Calculations on polar Pca2₁ ZrO₂ with cation-site fractions of 3.12% La and 3.12% Nb (cell relaxed to zero stress, single Zr₃₀LaNbO₆₄ SQS, all units switched together through Pbcm, oxygen penetrating the cation planes) with DFT (LDA) (remark: not checked against measurements) yield a switching barrier of 126.1 meV per formula unit, an energy of the reversed state relative to the start, with the dopants left in place of 0.1 meV per formula unit and a spontaneous polarization (half the charge switched along c) of 66.4 μC/cm².
Calculations on off-center substitutional Cl at the Ti site in orthorhombic titanium disilicide (TiSi₂) [#70] (a < b < c) with LAK + defect scattering theory (remark: not checked against measurements) yield a residual resistivity in the dilute limit (averaged over directions) of 30.6 μΩ cm per at.%.
Calculations on a Ga atom (bonded to 4 O at 1.84 to 1.89 Å) in amorphous InGaO_x (In/Ga = 1/2) (quenched, defect-free, sample ID 1) with LAK on r²SCAN geometries (remark: such values missed their lab check; a learned potential made the glass) yield a quadrupole coupling C_Q of ⁷¹Ga of -19.0 MHz.
With PBEsol on r²SCAN+rVV10 geometries, we obtain for Ba-doped SrTiO₃ perovskite (3 Ba replacing Sr per 4 f.u.) (lowest arrangement found, (110) film at +2% biaxial strain, space group Pm, pseudocubic axes a ≤ b) (remark: not checked against measurements; for one orientation of the dopants) a mean Born effective charge of Ba along a of 2.77 e, a mean Born effective charge of Ba along b of 2.77 e, a mean Born effective charge of Ba along c of 2.80 e, a mean Born effective charge of Sr along a of 2.60 e, a mean Born effective charge of Sr along b of 2.60 e and a mean Born effective charge of Sr along c of 2.63 e.
Calculations on HCOOH* dissociation into HCO* and OH* on Ir(211) with optB88-vdW//rev-vdW-DF2 (remark: the same calculation in rev-vdW-DF2 missed its lab check) yield an activation barrier from the adsorbed reactant of 0.47 eV and an energy of the transition state relative to the gas-phase reactant of -0.65 eV.
With r²SCAN+rVV10, we obtain for a 4-layer stack of InSe in AbbA BccB CaaC AbbA stacking (sites lettered from the bottom, anions in capitals, doped by two symmetric gates, carriers at 300 K, atoms held fixed, steps are vacuum above minus below, each extrapolated to the plane midway between the outermost atoms) (remark: this method missed its lab check) an electrostatic potential step with 3×10¹³ electrons per cm² of -15.3 mV.
Calculations on an inhibitor layer of methoxytrimethylsilane (bound by SiMe3(OMe) + H* → SiC3H9* + CH4O) on non-crystalline HfO₂ with 6.7 surface OH groups per square nanometer (supercell area of 1.19 nm²) with ωB97M-V//r²SCAN+rVV10 (remark: r2SCAN+rVV10 missed its lab check on layers' densities and losses; one patch of a glass that a learned potential made) yield a saturation coverage (until sites run out or further molecules gain over 0.5 eV less than the first) of 3.3 molecules per nm².
With rev-vdW-DF2, we obtain for a lone Al ad-atom directly on RuAl(110), with no layer in between a distance to the nearest Ru atom (at the easiest hop's saddle) of 2.31 Å, a height above the clean surface's outermost atom (at the easiest hop's saddle) of 2.28 Å, a Bader charge (at the easiest hop's saddle) of 0.77 e and a magnitude of its Hirshfeld spin moment (at the easiest hop's saddle) of 0.00 μB.
With LAK on r²SCAN geometries, we obtain for an In atom (bonded to 7 O at 2.19 to 2.42 Å) in amorphous In2O3 (defect-free, quenched sample 4) (remark: such values missed their lab check, which had only other elements; a learned potential made the glass; the sign means little, as η is near 1) a quadrupole coupling C_Q of ¹¹⁵In of 146 MHz.
With rev-vdW-DF2, we obtain for the surface reaction HI(ads) → H(ads) + I(ads) on Ru(0001) (remark: this method missed its lab check; the path may rise further; only an estimate, as no saddle converged) an activation barrier from the adsorbed reactant of 0.00 eV and an energy of the transition state relative to the gas-phase reactant of -0.78 eV.
With DFT-r2SCAN, we obtain for near-interface oxygen vacancy in a-SiO₂/a-InGaZnO₄, structural model 2 (d_int = 5.7 Å (in a-SiO₂, from interface #1)) (remark: one site in one model; one charge is only metastable; the same calculation in HSE06 missed its lab check) a transition level above valence band of amorphous InGaZnO4 (+2/+1) of 1.90 eV and a transition level above valence band of amorphous InGaZnO4 (+1/0) of -0.34 eV.
Calculations on one Ru atom on free-standing monolayer 1H-WSe2 with one W vacancy with RPBE on r²SCAN+rVV10 geometries (remark: the same calculation in r2SCAN+rVV10 missed its lab check; the saddle is unconfirmed) yield an energy relative to the free atom (at the transition state for passing through) of -3.74 eV and an energy relative to an adatom on the pristine sheet (at the transition state for passing through) of -2.13 eV.
Calculations on dissociative electron attachment to gas-phase CF₂ClBr yielding F⁻ and CFClBr with B2GP-PLYP-D3(BJ)//ωB97X-D3(BJ) (remark: not checked against measurements) yield a thermochemical threshold energy at 0 K of 1.40 eV.
With DD-RSH-CAM, we obtain for a Si interstitial in monoclinic arsenic triselenide (As₂Se₃) [#12] (remark: a further charge may be stable; a charge may not be stable; a lower state may be missing; this method missed its lab check) a highest stable charge of 4 e.
With RPBE//rev-vdW-DF2, we obtain for the reaction SiI3N(CH3)2* → N(CH3)2* + SiI3* on Si-terminated tetragonal MoSi2(112) (remark: not checked against measurements) a reaction energy (each species adsorbed separately) of -1.54 eV.
Calculations on the reaction O-H* + HfCp2Me2 → O-Hf(C5H5)Me2* + CpH (HfCp2Me2 = bis(cyclopentadienyl)dimethylhafnium) on non-crystalline TiO₂ with 4.1 surface OH groups per square nanometer (1.46 nm² surface unit cell, gas-phase pressure of 10 Pa) with transition-state theory on r²SCAN+rVV10 (remark: this method missed its lab check on sticking probabilities; one patch of a glass that a learned potential made; with estimated vibrations) yield a log10 of the prefactor of the reaction from the adsorbed state in s⁻¹ (250 °C) of 11.8 and a log10 of the rate constant of the reaction from the adsorbed state in s⁻¹ (250 °C) of 1.3.
Calculations on a Zn atom (neighbours O at 1.89 and 1.98 Å; H at 1.69 and 1.73 Å; nearest metal Zn at 2.95 Å; 1.69 Å from the defect) at an O vacancy holding two H (charge 0; as two H on metals; the missing O was bonded to 1 Ga and 2 Zn; nearest metals Zn at 1.7 Å, Ga at 2.2 Å, Zn at 2.6 Å, Zn at 3.3 Å and Ga at 3.7 Å) in a-InGaZnO₄ (low density, 5.53 g/cc) with DFT-r2SCAN (remark: such values missed their lab check; a learned potential made the glass; includes a lasting rearrangement of the glass) yield a quadrupole coupling C_Q of ⁶⁷Zn of 16.5 MHz and a field-gradient asymmetry η of 0.57.
Calculations on the reaction Al(CH3CH(CH2)CH3)2(Me-amd)* → Al(CH3CH(CH2)CH3)2* + Me-amd* on Al/Co-terminated CoAl(110) (Me-amd: N,N'-dimethylacetamidinate) with optB88-vdW//rev-vdW-DF2 (remark: this method puts whole depositions too far uphill; the program warned about an electronic state) yield a reaction energy (each species adsorbed separately) of -0.27 eV.
With rev-vdW-DF2//r²SCAN+rVV10, we obtain for the reaction NH2(surface) + 1/2 F2(g) → F(surface) + 1/2 N2(g) + H2(g) on GaN (0001) face bearing NH₃ on one in four first-layer Ga atoms and NH₂ on all the others, once F has displaced 1.0 NH₂/nm² (cell area 1.05 nm²) (remark: not checked against measurements; the polar slab has an unscreened field) a mean reaction energy (from zero up to this coverage) of -3.12 eV.
With r²SCAN+rVV10, we obtain for the reaction Si-CH3 + H2O → Si-OH + CH4 of one molecule with one Si-CH3 bond in a-SiC:H (42 at.% H, Si₄₀C₄₄H₆₀) (at one 1.88 Å bond picked as typical, with the attacked Si bonded to 1 H and 3 C, and the leaving C to 3 H and 1 Si at angles of 109°, 111° and 115° to the bond, at the transition state) (remark: the glass is a bond-switching model) a Bader charge of the attacked Si of 2.74 e, a Bader charge of the leaving C of -0.61 e, a Bader charge of the molecule's O of -1.35 e and a Bader charge of the transferred H of 0.54 e.
With r²SCAN + T-matrix and Boltzmann transport, we obtain for Ta incorporated on the B sublattice in cubic boron phosphide (defect charge +2, Ta in a relaxed off-site position, scattering by free carriers excluded) (remark: this method missed its lab check on dopants that give free carriers; rough, as it's largely extrapolated to long waves) a lattice thermal conductivity at 300 K (1e21 defects/cm³) of 25.1 W/(m K).
Calculations on the gas-phase dissociative ionization e⁻ + Ta(OEt)5 → Ta(OEt)4 + OEt⁺ (rearranged) + 2 e⁻ with r²SCAN-D4//ωB97X-D3(BJ) (remark: not checked against measurements) yield a thermochemical threshold energy at 0 K of 10.76 eV.
With HSE06 on r²SCAN geometries, we obtain for an In atom (bonded to 5 O; 2.89 Å from the defect) at an O vacancy (charge 0; the missing O was bonded to 3 In and 1 Ga; nearest metals Ga at 1.4 Å, In at 1.8 Å, In at 2.3 Å, In at 2.9 Å and Ga at 3.7 Å) in amorphous In-Ga-Zn oxide (In:Ga:Zn = 3:2:1) (remark: such values missed their lab check, which had only other elements; a learned potential made the glass; the structure isn't a minimum in HSE06) a quadrupole coupling C_Q of ¹¹⁵In of 134 MHz.
Calculations on dissociative ionization of gaseous Ir(N₂) to Ir + N₂⁺ + 2 e⁻ by electron impact with B2GP-PLYP-D3(BJ)//ωB97X-D3(BJ) (remark: not checked against measurements) yield a thermochemical threshold energy at 0 K of 16.66 eV.
With DFT-r2SCAN, we obtain for substitutional Zr in diamond cubic silicon (charge q = 0, with off-site relaxation of Zr) an on-site force constant of Zr (softest direction) of 5.3 eV/Å², an on-site force constant of Zr (intermediate direction) of 16.0 eV/Å² and an on-site force constant of Zr (stiffest direction) of 16.0 eV/Å².
With optB88-vdW//rev-vdW-DF2, we obtain for Al(N(CH₃)₂)2Br* → Al(N(CH₃)₂)Br* + N(CH₃)₂* on the Al-terminated Al₃Ta(110) surface (remark: the same calculation in rev-vdW-DF2 missed its lab check) an activation barrier from the adsorbed reactant of 0.98 eV and an energy of the transition state relative to the gas-phase reactant of -2.19 eV.
Calculations on a 5-atom Mo cluster on bare TaC(100) (lowest form found, unreacted with the surface) with DFT-PBEsol (remark: the same calculation in r2SCAN+rVV10 missed its lab check) yield a binding energy per atom against isolated adatoms (positive if bound) of 1.76 eV, an energy to detach one atom as an isolated adatom of 1.47 eV, an energy per atom relative to the bulk metal of 1.37 eV, a binding energy per atom against free atoms (positive if bound) of 5.75 eV and an energy to split into adsorbed clusters of 3 and 2 atoms of 2.40 eV.
With B2GP-PLYP-D3(BJ)//ωB97X-D3(BJ), we obtain for the gas-phase dissociative electron attachment e⁻ + tBu → Me2C=CH2 + H⁻ (parent molecule: tert-butyl radical) (remark: not checked against measurements) a thermochemical threshold energy at 0 K of 0.97 eV.
With B2GP-PLYP-D3(BJ)//ωB97X-D3(BJ), we obtain for the gas-phase dissociative electron attachment e⁻ + Ru(OH)2 → Ru(OH) + OH⁻ (remark: not checked against measurements) a thermochemical threshold energy at 0 K of 2.26 eV.
Calculations on AlB2-type HfB2 [P6/mmm] with rev-vdW-DF2 (remark: not checked against measurements) yield a harmonic free energy of formation at 200 °C of -1.017 eV/atom, a harmonic free energy of formation at 300 °C of -1.013 eV/atom and a harmonic free energy of formation at 400 °C of -1.010 eV/atom.
With DFT-r2SCAN, we obtain for an O vacancy holding one H in amorphous In-Ga-Zn oxide (In:Ga:Zn = 5:1:6) (charge +1, with H bonded to Ga at 1.58 Å, and 2.69 Å from the nearest O) (remark: a learned potential made the glass; this method's wavenumbers just missed their lab check) a highest harmonic wavenumber of H of 1761 cm-1 and a Bader charge of H of -0.42 e.
With transition-state theory on optB88-vdW//r²SCAN+rVV10, we obtain for the reaction O-H* + Ru(EtCp)2 → O-Ru(EtCp)* + EtCpH (Ru(EtCp)2 = bis(ethylcyclopentadienyl)ruthenium) at a full inhibitor layer of butanethiol (bound by BuSH + OH* → C4H9S* + H2O; 5.7 per nm²), less one molecule per cell, on native oxide of Co metal (wurtzite CoO(0001) model, 5.7 bridging OH groups per nm²) (1.40 nm² surface unit cell, gas-phase pressure of 10 Pa) (remark: not checked against measurements; a structure isn't fully relaxed; from a constrained structure, not a true saddle; this method nearly closes the oxide's gap; with estimated vibrations) a log10 of the rate constant of the reaction from the adsorbed state in s⁻¹ (250 °C) of -41.0.